compound & symmetry & system & method & heat-carrier mean free path (median) [nm] & median group velocity vg of the heat carriers [km s⁻¹] & median lifetime of heat-carrying phonons [ps] \\
\hline
CuAlZrS4 & Imma & 300 K & r2SCAN meta-GGA & 53 & 2.8 & 16 \\
zinc tantalate (ZnTa2O6) & P321 & 300 K & r2SCAN meta-GGA & 49 & 2.9 & 16 \\
CuCo3Sn2S8 & Imm2 & 600 K & r2SCAN meta-GGA & 52 & 3.0 & 16 \\
Ca2(Se2O5)(SeO3) & P-1 & 600 K & r2SCAN meta-GGA & 7.4 & 2.1 & 3.0 \\
α-boron & R-3m & 600 K & r2SCAN meta-GGA & 58 & 8.4 & 6.4 \\
MgSc2SnO6 & R3 & 300 K & r2SCAN meta-GGA & 86 & 4.0 & 16 \\
BaCe2CoS5 & I4/mcm & 300 K & r2SCAN meta-GGA & 13 & 2.3 & 5.7 \\
YAsP4 & P21/m & at 300 K & r2SCAN meta-GGA & 73 & 3.0 & 21 \\
Sr3SbN & P63/mmc & at 300 K & r²SCAN+rVV10 & 11 & 2.5 & 4.2 \\
LaCoTeO6 & P312 & at 300 K & r²SCAN+U & 29 & 2.9 & 10 \\
Cs4CaMg3F12 & R-3m & 600 K & r2SCAN meta-GGA & 11 & 2.2 & 4.7 \\
yttrium aluminum monoclinic (Y4Al2O9) & P21/c & 600 K & r2SCAN meta-GGA & 21 & 3.6 & 5.2 \\